* ordered Ba0.5Sr0.5RuO3 in Imm2, #44, biaxial ε_∥ = -0.8%, (001) plane: PBE net moment 0.38 μB/atom
* HfTi2VO8 in P-4m2: PBEsol lattice constant a 3.810 Å, lattice constant c 9.694 Å, density 5.346 g/cm³, mean distance to the nearest neighbour 1.946 Å, shortest distance from V to its first shell of neighbours 1.915 Å, longest distance from V to its first shell of neighbours 1.927 Å
* CuScTe2 in P3m1, #156: SevenNet-l3i5 (machine-learned potential) bulk modulus 57 GPa
* BN in P-6m2, #187, biaxial ε_∥ = -3%, (0001) plane: GFN1-xTB (tight binding) energy relative to the unstrained cell 61.32 meV/atom, mean in-plane stress, positive in tension -38.00 GPa
* Ag2CuSn in P3m1, #156: SCAN density of states within about 0.2 eV of the Fermi level 0.339 states/eV per atom
* Cl4CsIn in P4_2/nmc, #137, under 8 GPa: PBEsol change in volume -28.41 %
* GeSc2Se2Te2, sheet: PBEsol (remark: without LO-TO splitting) top optical phonon 272 cm-1
* Ni2Ge in P63/mmc, at 10 GPa: LDA density of states within about 0.2 eV of the Fermi level 0.599 states/eV per atom
* O6Sn5 in P2_1/c, #14, uniaxial strain ∥ [001]: -2%: PBE+D3(BJ) lattice constant a 13.48 Å, lattice constant b 4.950 Å, lattice constant c 5.746 Å, density 5.978 g/cm³, mean distance to the nearest neighbour 2.089 Å, shortest distance from Sn to its first shell of neighbours 2.080 Å
* S5TaV in I4mm, #107: LDA density of states within about 0.2 eV of the Fermi level 0.574 states/eV per atom
* H2LaO4Y in Pm, #6: GW (G0W0 from PBE) calculated smallest direct gap 5.777 eV
* 2H-Se2W, biaxial ε_∥ = -1%, (0001) plane: LDA static permittivity 13.1; vs expt.: unstrained Se2W (P63/mmc): static permittivity = 16 (in the basal plane)